PBE+D3(BJ) predicts that BiSbSTe2 (R3m) has a hole effective mass (harmonic mean over directions) of 0.167 m_0, a Hill-averaged shear modulus GH of 24.04 GPa, a Hill-averaged Young's modulus of 60.16 GPa, a C11 of 81.17 GPa and a C12 of 25.84 GPa. PBEsol predicts that Li8O3S (P-42m) has a hole effective mass (harmonic mean over directions) of 1.570 m_0.